First-principles data

rSCAN gives InScYN3 in C2/m (C2/m order with 57% unlike pairs) (remark: doubtful: it includes the strain energy of another functional's geometry) a relative energy vs. the C2/m ordering with 71% heteroatomic pairs of -13.93 meV atom⁻¹.